{"formula": "rhombohedral CdIn4P4S", "sg": "#160", "xc": "r2SCAN+rVV10", "mean atomic volume [A^3/atom]": 25.4}